Calculated properties

formula, symmetry, method, remark, highest zone-center phonon frequency [cm⁻¹]
niobium chromium silicide (NbCr2Si), Ama2, PET-OMat-S (machine-learned potential), without LO-TO splitting, 372